Calculated properties

According to MS2, Zn3GaN4 [P-43m] (remark: doubtful: it includes the strain energy of another functional's geometry) has a mixing energy relative to ZnN and GaN in the F-43m structure of 19.88 meV atom⁻¹.